Calculated properties

With DFT-r2SCAN, we obtain for LiNbO3-type ZnGeO3 in R3c (uniaxial [11-20] strain of +2%) a low-frequency dielectric constant of 19.
With DFT-PBEsol, we obtain for AlHfNbO6 (aluminum hafnium niobium oxide) in P-31c a low-frequency dielectric constant of 39.
Calculations on ordered ZnSe0.6S0.2Te0.2 in Cm (ε_biax = +1% in the (001) plane) with DFT-PBEsol (remark: doubtful) yield a low-frequency dielectric constant of 11.
With DFT-r2SCAN, we obtain for ordered Mg0.2Zn0.8Se0.2Te0.8 in R3m (remark: doubtful) a low-frequency dielectric constant of 10.